amorphous InGaZnO4 with 6.9 OH groups/nm², surface O atom (bonded to Ga and In; accepting an H bond from N; 1.2 Å below the adsorbate-free surface's top heavy atom) beside reacted Sn(NMe2)4 (turned into C8H25N4Sn (with H from the slab, on Ga and O)), θ = 0.86 nm⁻² by r²SCAN+rVV10 (remark: one small patch, and a learned potential made the glass; the surface is metastable, as it has a lower form; other products may be lower) => interatomic distance between bonded O and Ga atoms 1.81 angstrom, interatomic distance between bonded O and In atoms 2.06 angstrom, accepted H-bond length (H···acceptor, N donor) 1.58 angstrom